First-principles data

DFT-PBEsol predicts that monoclinic GaSc2N3 [C2/m] has a V/N of 10.6 A^3/atom.

PET-OMAD-S (machine-learned potential) predicts that cubic AlNbTaTi [F-43m] has a formation energy of -0.14 eV/atom.